DFT results

According to HSEsol, the chalcopyrite GaCuSe2 (110) surface (film thickness 5.9 Å) has a theoretical bandgap of 1.4 eV. As measured, bulk GaCuSe2 (I-42d) has a band gap of 1.68 eV (bulk).

According to HSE06, Mg2Fr4Se3S [Cm] has a theoretical bandgap of 2.8 eV.

According to SOGGA, the IrCr5 (110) surface [P4/mmm] (film thickness 8.0 Å) (remark: doubtful) has a theoretical bandgap of 0.0 eV.

At the PBEsol+DMFT level, BiCo3La3 [P6_3/m] shows a theoretical bandgap of 0.0 eV.

According to PBEsol, the InRh2P (100) surface [Pmmn] (film thickness 3.5 Å) has a theoretical bandgap of 0.0 eV.

According to HSE06, the CrMo2WN4 (11-20) surface [P-6m2] (film thickness 5.6 Å) has a theoretical bandgap of 0.0 eV.

According to HSE06, the Sn4Au2PdCo (010) surface [C2/m] (film thickness 10.3 Å) has a theoretical bandgap of 0.0 eV.

At the PBEsol level, CrNb2Ta2N5 [I4mm] (remark: not the ground state) shows a theoretical bandgap of 0.0 eV.

At the HSE06 level, the (10-10) surface of Cu2Al [P-3m1] (3.6 Å film) shows a theoretical bandgap of 0.0 eV.

According to HSE06, the Ga4V2Ca (101) surface [I4/mmm] (film thickness 8.1 Å) has a theoretical bandgap of 0.0 eV.

At the GW (G0W0@r²SCAN) level, Cd2PdK2Cl8 [C2/m] shows a theoretical bandgap of 4.3 eV.

According to SOGGA, La2Sr2O5 [Cmce] has a theoretical bandgap of 3.4 eV.